Calculated properties

Formula  Space group  Case  Theory  Remark  Result
diamond-cubic Ge  -  (V_{Ge} + Ga_{Ge}) complex, at the measured lattice, charge -2, spin 1/2, about Cs symmetry, nucleus: Ge with 3 Ge at 2.49 to 2.52 Å, with the most spin, mean of 2 alike  DD-PBE0 on HSE06 geometries  probably depends on the cell's size; sensitive to the k-mesh  Voronoi atomic spin population ρ 0.135 electrons
amorphous indium gallium zinc oxide with an atomic ratio of In:Ga:Zn = 1:1:4  -  O atom (bonded to 1 In and 4 Zn; 3.12 Å from the defect) at an O vacancy with one H 3.8 Å away (charge -1; as H on metal; the missing O was bonded to 1 In, 1 Ga and 2 Zn; the metals nearest to the vacant site are Zn at 1.6 Å, In at 1.6 Å, Zn at 2.1 Å, Zn at 2.4 Å and Ga at 2.9 Å)  r²SCAN  not checked against measurements; a learned potential made the glass; it may ionize in a larger cell; metals trap two of the electrons, and in HSE06 such forms are almost never as stable as charge +1; without the cell's charged background, about 0.2 eV higher per unit of positive charge; with the core hole its sign may differ  initial-state contribution to the O 1s binding energy shift from the average over O atoms in the defect-free film 0.11 eV; initial-state O 1s core-level binding energy shift relative to the same atom in the defect-free structure 0.02 eV
the gas-phase ligand exchange SiH2F2 + BH3 → SiH3F + BH2F  -  -  PBE0-D3(BJ)//ωB97X-D3(BJ)  not checked against measurements  Δ‡H at 298 K (singlet PES, referenced to separated reactants) 33.0 kJ/mol
indium gallium oxide (amorphous, 3 In per 1 Ga)  -  O atom (bonded to 2 In and 1 Ga; 2.86 Å from the defect) at an O vacancy (charge 0; the missing O was bonded to 4 In; nearest metals In at 1.7 Å, In at 2.3 Å, In at 2.6 Å, In at 2.7 Å and Ga at 2.9 Å)  r²SCAN  such values missed their lab check; a learned potential made the glass; it may ionize in a larger cell  ¹⁷O quadrupolar coupling constant C_Q 5.84 MHz; quadrupole asymmetry parameter η 0.60
interstitial O near the interface in model 2 of a-SiO2 on a-InGaZnO4  -  0.4 Å into the amorphous SiO2 from interface 2, bonded to 2 O at charge +2, bonded to 1 Si + 2 Zn at charge -2  HSE  one site in one model  M_tot (spin) for charge state +1 1 μ_B; shortest bond length of the O atom, to O, charge state +1 1.307 Å; IAO charge of the O atom, charge state +1 -0.24 e; largest local magnetic moment by Hirshfeld analysis, on O, charge state +1 0.58 μ_B
4H-SiC  -  Al_{i}, 4H polytype, charge +1, no free-carrier scattering, 1e20 defects/cm³, averaged over directions  r2SCAN + T-matrix and Boltzmann transport  this method missed its lab check on dopants that give free carriers; the defect's scattering is probably a little low  κph at room temperature for a 20 nm phonon-boundary scattering length 22.4 W m⁻¹ K⁻¹; κph at room temperature for a 100 nm phonon-boundary scattering length 46.1 W m⁻¹ K⁻¹; κph at room temperature for a 1000 nm phonon-boundary scattering length 91.6 W m⁻¹ K⁻¹
reaction CoCp(CO)2(g) + 2 SiH2Cl2(g) → CoSi2(s) + 5/2 C2H2(g) + 2 CO(g) + 4 HCl(g)  -  -  RPBE//rev-vdW-DF2  this method missed its lab check, putting depositions too far uphill  electronic contribution to the reaction energy 7.92 eV; ΔrG at 200 °C, pi = 1 bar for every gas 3.80 eV; ΔrG at 300 °C, pi = 1 bar for every gas 3.03 eV; ΔrG at 400 °C, pi = 1 bar for every gas 2.25 eV
monoclinic ZrO2  No. 14  Ru_{Zr}, charge -1, spin 1/2, about C1 symmetry, nucleus: O with 1 Ru at 1.99 Å and 2 Zr at 2.02 to 2.14 Å, 1.99 Å from the atom with the most spin  HSE  -  principal component of A(¹⁷O) with the smallest absolute value 4.51 MHz; ¹⁷O principal hyperfine coupling constant (middle by magnitude) 7.91 MHz; largest-magnitude principal value of the ¹⁷O hyperfine tensor -12.9 MHz; core spin-polarisation contribution to A_iso(¹⁷O) 3.23 MHz
reaction of [WO2(C6H4O2)(OH)(H2O)]⁻ with C6H6O2 in water to give [WO(C6H4O2)2(OH)]⁻ and 2 H2O  -  ligand, in any protonation state: catecholate  PBE0-D3(BJ)/SMD//B3LYP-D4 with 12 explicit outer waters  not checked against measurements, and ωB97M-V/SMD's mean absolute error on binding constants is 2.5 log units  decadic logarithm of Keq at 25 °C 0.3
Au monomer at an A step (square microfacet) on Ag(111)  -  -  transition-state theory on PBEsol with r2SCAN+rVV10's prefactor  the same calculation in r2SCAN+rVV10 missed its lab check on barriers; the prefactor is assumed, and may be tenfold off  exchange rate per path for step descent at 25 °C 3.1e+07 s⁻¹; exchange rate per path for step descent at 100 °C 2.6e+08 s⁻¹; exchange rate per path for step descent at 250 °C 2.9e+09 s⁻¹; exchange rate per path for step descent at 400 °C 1.1e+10 s⁻¹
hydroxylated α-Al2O3(0001), with 15.3 bridging OH per nm²  -  Sb atom (in C4H12N2Sb; bonded to 2 N, and to O of the surface) of the adsorbed product of the step O-H* + Sb(NMe2)3 → O-Sb(NMe2)2* + HNMe2, coverage 0.73 per nm²  HSE06 ΔSCF on r2SCAN+rVV10 geometries  its lab check passed, but had no case like this; its calibration, in a metal, may not carry over; the product may have lower forms; less sure, as electrons probably drifted into a level that the hole pulls down  Sb 3d5/2 binding energy (referenced to the vacuum level of the adsorbate-free surface, calibrated to one measured line) 534.16 eV
gas-phase dissociative ionization e⁻ + GeMe3(dmp) → GeMe3 + dmp⁺ (rearranged) + 2 e⁻  -  dmp: 3-dimethylaminopropyl  PBE0-D3(BJ)//ωB97X-D3(BJ)  not checked against measurements  thermochemical threshold at 0 K 8.24 eV